Calculated properties

Formula; Symmetry; Case; Method; Remark; WF [eV]
CdSnSb2; -; (11-20) film, about 7 Å thick (on the ordered crystal's own axes); PBEsol; -; 4.7
TiNbSi4; #38; (010) surface plane, 7.0 Å film; PBEsol; -; 4.6
diniobium carbide (Nb2C); #164; (11-20) surface plane, 7.8 Å film; PBEsol; -; 3.4
CoNiSi; #31; (100) surface plane, 5.5 Å film; r²SCAN; -; 4.9
ZrTiS2Se2; #6; isolated sheet, 1 layer; PBE+D3(BJ); -; 5.4
Fe4Co; #15; (001) surface plane, 4.4 Å film; r²SCAN; doubtful; 4.6
NbWS3Se; -; isolated sheet; PBEsol; doubtful; 5.9
Pd2GaSb; -; (100)-oriented film, about 7 Å thick (on the ordered crystal's own axes), with As for the outermost Sb; PBEsol; -; 4.7